First-principles data

compound	symmetry	system	method	remark	result
SnCuO$_{2}$ (tin copper oxide)	P4mm, tetragonal	-	r²SCAN	-	electronic density of states near the Fermi level (within about 0.2 eV) 0.311 states/eV per atom; Fermi-surface average of v$_{F}$ 4.204 10⁵ m/s
WTaS$_{4}$ (tungsten tantalum sulfide)	P$\bar{6}$m2, hexagonal	-	optB88-vdW	-	electronic density of states near the Fermi level (within about 0.2 eV) 0.395 states/eV per atom
epsilon-Cu$_{3}$Sn	Pmmn, orthorhombic	(001)-plane biaxial strain: -2.4%	r2SCAN+rVV10	-	electronic density of states near the Fermi level (within about 0.2 eV) 0.253 states/eV per atom; strain energy per atom 8.827 meV/atom; mean in-plane normal stress in the tension-positive convention -4.098 GPa
Ir-Co-Ga compound IrCo$_{2}$Ga$_{3}$	P4/mmm, tetragonal	-	PBEsol	-	electronic density of states near the Fermi level (within about 0.2 eV) 0.427 states/eV per atom; spin polarisation of the electronic states near the Fermi level 23.79 %; maximum atom-resolved spin moment 0.317 μ_B
TaS$_{2}$ (tantalum disulfide)	-	sheet, +1.5% in-plane biaxial strain	PBEsol+SOC	-	electronic density of states near the Fermi level (within about 0.2 eV) 0.533 states/eV per atom
TiMo	Cmmm	-0.5% biaxial strain in the (001) plane	AM05	-	electronic density of states near the Fermi level (within about 0.2 eV) 1.218 states/eV per atom; Fermi-surface average of v$_{F}$ 4.424 10⁵ m/s; strain energy per atom 1.030 meV/atom; mean in-plane normal stress in the tension-positive convention -1.217 GPa
O1-CoO2	P-3m1	-	rev-vdW-DF2	-	electronic density of states near the Fermi level (within about 0.2 eV) 0.894 states/eV per atom; Fermi-surface average of v$_{F}$ 1.627 10⁵ m/s; spin polarisation of the electronic states near the Fermi level -42.19 %; maximum atom-resolved spin moment 0.494 μ_B
Co$_{3}$Ge$_{2}$SiTi$_{3}$	P$\bar{6}$2m, hexagonal	-	PW91	doubtful: the average over energy may be far from the value at the Fermi level itself, and can even change the other way	electronic density of states near the Fermi level (within about 0.2 eV) 0.854 states/eV per atom
Ge$_{2}$Ni$_{6}$P	P$\bar{6}$2m, hexagonal	(0001)-plane biaxial strain: +1%	WC	-	electronic density of states near the Fermi level (within about 0.2 eV) 0.222 states/eV per atom
TaNb$_{3}$Se$_{6}$ (tantalum niobium selenide)	Pm, monoclinic	-	PBE	-	electronic density of states near the Fermi level (within about 0.2 eV) 0.486 states/eV per atom
RuIrO$_{4}$ (ruthenium iridium oxide)	Cmmm, orthorhombic	-2.25% (100) biaxial strain, out-of-plane dimension fixed	r²SCAN	-	electronic density of states near the Fermi level (within about 0.2 eV) 0.414 states/eV per atom; strain energy per atom 28.65 meV/atom; mean in-plane normal stress in the tension-positive convention -19.97 GPa
S$_{3}$SeTiW	P3m1, trigonal	-	GFN1-xTB (tight binding)	doubtful: it relaxed to a cell whose proportions differ from the given one's by over 8%	electronic density of states near the Fermi level (within about 0.2 eV) 0.531 states/eV per atom
PtSi (platinum silicide)	P2$_{1}$3, cubic	-	r²SCAN	-	electronic density of states near the Fermi level (within about 0.2 eV) 0.176 states/eV per atom
AsCd$_{2}$I	P$\bar{6}$m2, hexagonal	at 1 GPa	revPBE	-	electronic density of states near the Fermi level (within about 0.2 eV) 0.220 states/eV per atom; Fermi-surface average of v$_{F}$ 4.875 10⁵ m/s
Hf$_{3}$Zr$_{2}$C$_{5}$ (hafnium zirconium carbide)	C2/m, monoclinic	uniaxial strain ∥ [001]: +1.6%, transverse dimensions constant	PBE	-	electronic density of states near the Fermi level (within about 0.2 eV) 0.146 states/eV per atom; strain energy per atom 4.422 meV/atom; longitudinal stress in uniaxial tension (+) or compression (−) 7.026 GPa
PbHg3SeTe3	P4/mmm	-	PBEsol	-	electronic density of states near the Fermi level (within about 0.2 eV) 0.473 states/eV per atom
ZrN	P63/mmc	started as P63/mmc	SCAN	-	electronic density of states near the Fermi level (within about 0.2 eV) 0.253 states/eV per atom
AgCsF$_{3}$ perovskite	I4/mcm, tetragonal	(001)-plane biaxial strain: +1.5%	PBEsol	-	electronic density of states near the Fermi level (within about 0.2 eV) 0.216 states/eV per atom
Zr2TaMoSi4	Pmm2	-	r²SCAN	-	electronic density of states near the Fermi level (within about 0.2 eV) 0.462 states/eV per atom
Ni-Ir compound NiIr	Pm$\bar{3}$m, cubic	at 1.5 GPa	PBE	-	electronic density of states near the Fermi level (within about 0.2 eV) 1.231 states/eV per atom; Fermi-surface average of v$_{F}$ 3.916 10⁵ m/s
TiTaC$_{2}$ (titanium tantalum carbide)	C2/m, monoclinic	-	PBEsol	-	electronic density of states near the Fermi level (within about 0.2 eV) 0.288 states/eV per atom
NiTi2S2Se2	Cm	-2% uniaxial strain along [100]	PBEsol	-	electronic density of states near the Fermi level (within about 0.2 eV) 0.380 states/eV per atom; strain energy per atom 2.972 meV/atom; longitudinal stress in uniaxial tension (+) or compression (−) -2.807 GPa
GeSiTi	Fdd2, orthorhombic	(001)-plane biaxial strain: +0.8%	r²SCAN	-	electronic density of states near the Fermi level (within about 0.2 eV) 0.343 states/eV per atom
RuNiSi4	R-3m	-	WC	-	electronic density of states near the Fermi level (within about 0.2 eV) 0.350 states/eV per atom